Calculated properties

ωB97M-V/SMD//B3LYP-D4 gives the transition state in the aqueous cleavage of the Ge-Si bond of Ge(SiH3)3-SiH3 (a cluster model of SiGe) by water (helped by H3PO4) (3 further explicit waters, etchant at 1 mol/L, direct path with no adduct; at this point: Ge-O forms, Ge-Si breaks and H transfer) a WBI(Ge–Si_leaving) of 0.47, an IAO-derived charge of the germanium center of -0.10 e, a q_IAO(leaving Si) of 0.57 e and a Ge-O Wiberg bond order (forming bond) of 0.04.

ωB97M-V/SMD//B3LYP-D4 predicts that the first activated complex in the wet oxidation of the Ge-Si bond of SiGe cluster GeH2(SiH3)-SiH3 by H2O2 in aqueous solution (1 further explicit water, etchant at 1 mol/L, multistep oxidation; at this point: Si-O forms) has a WBI(Ge–Si_leaving) of 0.96, an IAO-derived charge of the germanium center of 0.04 e and a q_IAO(leaving Si) of 0.50 e.

ωB97M-V/SMD//B3LYP-D4 gives the fourth transition state in the aqueous oxidation of the Ge-Si bond of Ge(OH)3-SiH3 (a cluster model of SiGe) by peracetic acid with HF (3 further explicit waters, etchant at 1 mol/L, its parts already together, multistep oxidation; at this point: Ge-Si breaks) a WBI(Ge–Si_leaving) of 0.66, an IAO-derived charge of the germanium center of 1.13 e and a q_IAO(leaving Si) of 0.78 e.

ωB97M-V/SMD//B3LYP-D4 gives TS2 (Ge–Si bond cleavage, SiGe model cluster Ge(SiH3)(OH)F-SiH3, aqueous F⁻ etchant) (3 further explicit waters, etchant at 1 mol/L, associative path; at this point: Ge-O forms and Ge-Si breaks) a WBI(Ge–Si_leaving) of 0.12, an IAO-derived charge of the germanium center of 1.35 e, a q_IAO(leaving Si) of -0.28 e and a Ge-O Wiberg bond order (forming bond) of 0.11.

ωB97M-V/SMD//B3LYP-D4 predicts that the intermediate in the aqueous cleavage of the Ge-Si bond of GeH(OH)2-SiH3 (a cluster model of SiGe) by acid hydrolysis with H3O⁺ (3 further explicit waters, etchant at 1 mol/L, dissociative path; at this point: with the bond broken and nothing in its place) has a WBI(Ge–Si_leaving) of 0.10, an IAO-derived charge of the germanium center of 1.47 e and a q_IAO(leaving Si) of 0.76 e.

ωB97M-V/SMD//B3LYP-D4 predicts that the second transition state in the aqueous cleavage of the Ge-Si bond of GeH(OH)2-SiH3 (a cluster model of SiGe) by F⁻ with NH4⁺ (3 further explicit waters, etchant at 1 mol/L, its parts already together, associative path; at this point: Ge-Si breaks) has a WBI(Ge–Si_leaving) of 0.12, an IAO-derived charge of the germanium center of 1.51 e and a q_IAO(leaving Si) of -0.27 e.

ωB97M-V/SMD//B3LYP-D4 gives the third transition state in the aqueous oxidation of the Ge-Si bond of GeH(SiH3)(OH)-SiH3 (a cluster model of SiGe) by H2O2 with F⁻ (3 further explicit waters, etchant at 1 mol/L, its parts already together, multistep oxidation; at this point: Ge-O forms, Ge-Si breaks, O-O breaks and 2 H transfers) a WBI(Ge–Si_leaving) of 0.41, an IAO-derived charge of the germanium center of 0.26 e, a q_IAO(leaving Si) of 0.83 e and a Ge-O Wiberg bond order (forming bond) of 0.15.